hexagonal CaGa$_2$P$_2$ [P6$_3$/mmc, #194] / HSE06 / computed least direct gap 1.58 eV
Cu2BeGeTe4 [I-42m] / HSE06 / computed least direct gap 0.42 eV / computed band gap with spin-orbit coupling 0.00 eV / density 5.80 g/cm³ / energy above competing phases 28 meV/atom